formula; space group; case; method; remark; result
Mg2Ni3P; P63/mmc; (10-10) surface, 4.2 Å film; BEEF-vdW; -; N(E) within ~0.2 eV of EF 0.718 states/eV per atom
ScZn2; P63/mmc; -; DFT-PBEsol; -; N(E) within ~0.4 eV of EF 0.852 states/eV per atom
Pd3Te; I-4; (110) surface, 14.4 Å film; rev-vdW-DF2; -; N(E) within ~0.2 eV of EF 0.450 states/eV per atom
(001) IrGaGe2 surface; Cmcm; slab thickness = 11.7 Å; r2SCAN+SOC; -; N(E) within ~0.2 eV of EF 0.312 states/eV per atom
(100) TiNi2Al5 surface; I4/mmm; slab thickness = 9.8 Å; SG4; -; E_vac − EF 4.45 eV
(100) YZnNiGe2 surface; I-4m2; slab thickness = 8.0 Å; BEEF-vdW; -; N(E) within ~0.2 eV of EF 0.528 states/eV per atom
AlB2-type ZrB2; P6/mmm; Au substituting for Zr, 1 in 8; DFT-PBEsol; -; ΔE_sub 6.40 eV
IrNi2CuAl4; Pmm2; neutral Cu-on-Ir antisite (next to 8 Al, 3 Cu and 3 Ir), 32-atom simulation cell; DFT (r2SCAN); -; "average displacement of first-nearest-neighbor atoms away from the defect site 0.000 Å; maximum displacement of a host atom from its unrelaxed position 0.036 Å"
(11-20) ScInS2 surface; P63/mmc; slab thickness = 7.3 Å; hybrid DFT (HSE06); -; ionization potential (IP) 4.83 eV
orthorhombic CaTiO3; -; Sc-on-Ti substitution, on 1 of 8 sublattice sites; r2SCAN+D3(BJ); doubtful: the moment doesn't fit the electron count, so bands are partly filled on this k-mesh; "total spin moment ms of the cell 0.900 Bohr magnetons; maximum site-projected spin moment 0.065 Bohr magnetons"
BaCaIr2N2; P-4m2; neutral missing Ba atom, 24-atom simulation cell; hybrid DFT (HSE06); doubtful; N(E) within ~0.4 eV of EF 0.306 states/eV per atom
SrPdSb; P63/mmc; (11-20) surface, 4.5 Å film; hybrid DFT (HSE06); -; computed bandgap 0.00 eV
Ga4NPAs2; I-42m; Pb-on-Ga substitution, on 1 of 16 sublattice sites; DFT-PBEsol; -; ΔE_sub 1.95 eV
Sc4AgZn2In; R-3m; -; HSE12s; -; N(E) within ~0.4 eV of EF 0.548 states/eV per atom
TiMoAlN; P63mc; vanadium-on-Mo substitution, on 1 of 8 sublattice sites; DFT-PBEsol; -; ΔE_sub -1.20 eV
Zr3S3Se2Te; P3m1; -; rVV10; -; "elastic stiffness coefficient c33 43.41 GPa; elastic stiffness coefficient c44 10.25 GPa; Poisson's ratio (Voigt–Reuss–Hill average) 0.249"